DFT results

harmonic transition-state theory on rev-vdW-DF2 gives the step from cyclo[C(CHCH)CCHCHCHCH]* and O* (initial state) to cyclo[C(CCH)CCHCHCHCH]* and OH* (final state) on the Ru(10-15) facet (remark: this method missed its lab check on barriers) a log10 of the forward rate constant in s⁻¹ (200 °C, per site at unit coverages) of -0.2, a log10 of the forward rate constant in s⁻¹ (300 °C, per site at unit coverages) of 2.2, a log10 of the forward rate constant in s⁻¹ (400 °C, per site at unit coverages) of 3.8 and a log10 of the backward rate constant in s⁻¹ (300 °C, per site at unit coverages) of 1.7.

harmonic transition-state theory on rev-vdW-DF2 predicts that the reaction Mo(CH2CHCHCH2)2(CH2CHCCH2)* → Mo(CH2CHCHCH2)2* + CH2CHCCH2* on Mo(110) (remark: this method missed its lab check on barriers; only an estimate, as no saddle converged; further bonds break past the saddle) has a log10 of the forward rate constant in s⁻¹ (200 °C) of 9.0, a log10 of the forward rate constant in s⁻¹ (300 °C) of 9.5, a log10 of the forward rate constant in s⁻¹ (400 °C) of 9.9 and a log10 of the backward rate constant in s⁻¹ (300 °C, per site at unit coverages) of 2.3.